{"compound": "VMo2CoP4", "space_group": "P-3m1", "method": "DFT-r2SCAN", "states at the Fermi level [per eV per atom]": 0.44}
{"compound": "orthorhombic Sn2Hf", "space_group": "Cmcm", "method": "DFT-r2SCAN", "states at the Fermi level [per eV per atom]": 0.30}
{"compound": "monoclinic Zn4Au2Ag3", "space_group": "C2/m", "method": "DFT-r2SCAN", "states at the Fermi level [per eV per atom]": 0.25}
{"compound": "tetragonal IrTi", "method": "DFT-r2SCAN", "states at the Fermi level [per eV per atom]": 0.93}
{"compound": "tetragonal CuZrGeAs", "space_group": "P4/nmm", "method": "DFT-r2SCAN", "states at the Fermi level [per eV per atom]": 0.25}
{"compound": "tetragonal Pt12RuNi3", "space_group": "P4/mmm", "method": "DFT-r2SCAN", "states at the Fermi level [per eV per atom]": 1.19}
{"compound": "tetragonal Ag2Sr3", "space_group": "P4/mbm", "method": "DFT-r2SCAN", "states at the Fermi level [per eV per atom]": 0.78}
{"compound": "orthorhombic Al3Ni2Sr", "space_group": "Cmcm", "method": "DFT-r2SCAN", "states at the Fermi level [per eV per atom]": 0.44}
{"compound": "orthorhombic InCo2Gd", "space_group": "Pmma", "method": "DFT-r2SCAN", "states at the Fermi level [per eV per atom]": 0.60}
{"compound": "orthorhombic MnCr2V", "space_group": "Immm", "method": "DFT-r2SCAN", "states at the Fermi level [per eV per atom]": 0.17}
{"compound": "Ca2RhP", "space_group": "R3m", "method": "r²SCAN+rVV10", "states at the Fermi level [per eV per atom]": 0.61}
{"compound": "monoclinic Bi2ZnPd7As2", "space_group": "C2/m", "method": "DFT-r2SCAN", "states at the Fermi level [per eV per atom]": 0.41}
{"compound": "monoclinic In3Zr2Sc4N3", "space_group": "C2/c", "method": "DFT-r2SCAN", "states at the Fermi level [per eV per atom]": 0.36}
{"compound": "rhombohedral Zn8PdZr3", "space_group": "R3m", "method": "DFT-r2SCAN", "states at the Fermi level [per eV per atom]": 0.33}
{"compound": "tetragonal PtCrTa6", "space_group": "I4/mmm", "method": "DFT-r2SCAN", "states at the Fermi level [per eV per atom]": 0.58}
{"compound": "cubic InCu4Gd", "space_group": "F-43m", "method": "DFT-r2SCAN", "states at the Fermi level [per eV per atom]": 0.025}
{"compound": "orthorhombic PtNp", "space_group": "Cmcm", "method": "DFT-r2SCAN", "states at the Fermi level [per eV per atom]": 0.71}
{"compound": "orthorhombic MoP2", "space_group": "Cmc2_1", "method": "DFT-r2SCAN", "states at the Fermi level [per eV per atom]": 0.17}
{"compound": "tetragonal Au4Cu2Ni", "space_group": "I4/mmm", "method": "DFT-r2SCAN", "states at the Fermi level [per eV per atom]": 0.39}
{"compound": "Sr2Ir2Al", "space_group": "Immm", "method": "DFT-r2SCAN", "states at the Fermi level [per eV per atom]": 0.37}
{"compound": "monoclinic RhFeSc4", "space_group": "C2/c", "method": "DFT-r2SCAN", "states at the Fermi level [per eV per atom]": 0.80}
{"compound": "orthorhombic AlIn2Pt2PdHf3", "space_group": "Amm2", "method": "DFT-r2SCAN", "states at the Fermi level [per eV per atom]": 0.22}
{"compound": "Sr3LaPd8", "space_group": "R3m", "method": "DFT-r2SCAN", "states at the Fermi level [per eV per atom]": 0.65}
{"compound": "rhombohedral AlTi2C", "space_group": "R3m", "method": "DFT-r2SCAN", "states at the Fermi level [per eV per atom]": 0.32}
{"compound": "tetragonal Zn4Rh5Hf", "space_group": "P4/mmm", "method": "DFT-r2SCAN", "states at the Fermi level [per eV per atom]": 0.37}
{"compound": "tetragonal TlPd2Li", "space_group": "I4/mmm", "method": "DFT-r2SCAN", "states at the Fermi level [per eV per atom]": 0.23}
{"compound": "trigonal AlCr7VTa3", "space_group": "P3m1", "method": "DFT-r2SCAN", "states at the Fermi level [per eV per atom]": 0.66}
{"compound": "tetragonal RuMg2La4Sr2O12", "space_group": "P4/nmm", "method": "DFT-r2SCAN", "states at the Fermi level [per eV per atom]": 0.067}
{"compound": "Li2Au4AlSn", "space_group": "R-3m", "method": "DFT-r2SCAN", "states at the Fermi level [per eV per atom]": 0.26}
{"compound": "tetragonal AgYAs2", "space_group": "P4/nmm", "method": "DFT-r2SCAN", "states at the Fermi level [per eV per atom]": 0.20}
{"compound": "orthorhombic Au6Ca5", "space_group": "Immm", "method": "DFT-r2SCAN", "states at the Fermi level [per eV per atom]": 0.52}
{"compound": "monoclinic Cr3V4", "space_group": "Cm", "method": "DFT-r2SCAN", "states at the Fermi level [per eV per atom]": 1.06}